r2SCAN+U+rVV10 run on monoclinic NaCd2MnBr8 (sodium cadmium manganese bromide) [P2/m] finished: theoretical least direct gap = 0.63 eV
r²SCAN run on rhombohedral K5ClF4 [R-3m] finished: electron mass (in the ab plane) = 0.56 m_e, electron mass (along c) = 0.57 m_e
r²SCAN run on Ce2BeSiC [P21/m] finished: formation energy = -0.50 eV per atom
r²SCAN run on rhombohedral ZnAl intermetallic [R-3m] finished: nearest neighbours (Zn–Al) = 2.75 Å
r²SCAN run on orthorhombic Nb6W5Mn intermetallic [Immm] finished: mean Bader basin volume (Nb) = 14.6 Å³, mean Bader basin volume (W) = 19.5 Å³, mean Bader basin volume (Mn) = 14.5 Å³
r²SCAN run on tetragonal RhAgIn2 intermetallic [P4/mmm] finished: volume = 18.2 Å³ per atom
r²SCAN run on hexagonal VWPd6 intermetallic [P-6m2] finished: elastic constant (C11) = 342 GPa, elastic constant (C12) = 152 GPa, elastic constant (C13) = 134 GPa, elastic constant (C33) = 367 GPa, elastic constant (C44) = 58.0 GPa
r2SCAN+SOC run on monoclinic YZnInTe3 (yttrium zinc indium telluride) [P2_1/m] finished: r2SCAN gap with the coupling = 0.74 eV
r2SCAN+rVV10 run on Cs2RbBi2Cl9 [P321] finished: mean Bader charge (Cs) = 0.89 e, mean Bader charge (Rb) = 0.90 e, mean Bader charge (Bi) = 1.71 e, mean Bader charge (Cl) = -0.68 e
r2SCAN+rVV10 run on triclinic UTa2OS6Cl6 [P-1] finished: other spins edge below the valence band top = 0.80 eV, other spins edge above the conduction band bottom = 0.75 eV
r²SCAN run on tetragonal SrY2Ru intermetallic [P4/mmm] finished: volume = 30.2 Å³ per atom
r²SCAN run on tetragonal ScCoIrSi2 (scandium cobalt iridium silicide) [I-4m2] finished: states at Fermi level with spin-orbit coupling = 0.42 per eV per atom, cohesive energy with spin-orbit coupling = 5.75 eV/atom
HSE run on HgIn2Cl2 [P21/m] finished: theoretical band gap = 0.00 eV
r²SCAN run on tetragonal LaCoGa6 intermetallic [P4/mmm] finished: shear modulus = 43.4 GPa, Young's modulus = 113 GPa, Poisson ratio = 0.30, density = 7.15 g/cm³, hydrostatic bulk modulus = 92.4 GPa, universal anisotropy index = 0.07
r²SCAN run on orthorhombic V2NiGa intermetallic [Immm] finished: mean Bader charge (V) = 0.64 e, mean Bader charge (Ni) = -0.86 e, mean Bader charge (Ga) = -0.41 e
r²SCAN run on rhombohedral Pd6Ag2BP [R-3] finished: mean Bader charge (Pd) = -0.09 e, mean Bader charge (Ag) = 0.17 e, mean Bader charge (B) = 0.24 e, mean Bader charge (P) = -0.04 e
r²SCAN run on orthorhombic CaFeZr2N4 (calcium iron zirconium nitride) [Cmcm] finished: resistivity times mean free path along worst axis = 65.0 ×10⁻¹⁶ Ω m²
r²SCAN run on monoclinic Y2AgNpO8 (yttrium silver neptunium oxide) [C2/m] (remark: Its Ag is formally divalent, but has no moment here. Opposed spins weren't tried, and may lie lower and have a far wider gap, so this state and its values may be false) finished: electron mass (along b) = 41 m_e
r2SCAN+rVV10 run on tetragonal Ba2Pd4BiSb3 (barium palladium bismuth antimonide) [P-4m2] finished: unscreened plasma energy of free electrons = 3.72 eV, least unscreened plasma energy over polarisations = 1.71 eV, lowest plasmon = 11.93 eV, plasmonic quality −ε1/ε2 at 633 nm = 0.76, sunlight absorbed by an opaque piece = 42 %, daylight through a 10 nm film = 57 %
r²SCAN run on orthorhombic SrAuIn4 intermetallic [Cmcm] finished: mean Bader basin volume (Sr) = 20.2 Å³, mean Bader basin volume (Au) = 27.1 Å³, mean Bader basin volume (In) = 26.6 Å³
r²SCAN run on trigonal Ta3NbGe2C2 [P3m1] finished: electrons per atom (filled shells, Ge 4p) = 2.9, band centre from the Fermi level (filled shells, Ge 4p) = -3.46 eV, electrons per atom (filled shells, C 2p) = 3.2, band centre from the Fermi level (filled shells, C 2p) = -5.06 eV
r²SCAN run on hexagonal YZrNi2P2 (yttrium zirconium nickel phosphide) [P6_3/mmc] finished: volume = 15.8 Å³ per atom
r2SCAN+rVV10 shifted to the HSE06 gap run on monoclinic C16H18BrNO4 [P2_1] finished: refractive index at long wavelengths = 1.71, electronic permittivity = 2.93, refractive index at 589 nm = 1.75, birefringence at long wavelengths = 0.185, birefringence at 589 nm = 0.227, Abbe number = 22
r²SCAN run on CaAgZnF6 [P42nm] finished: density = 4.35 g/cm³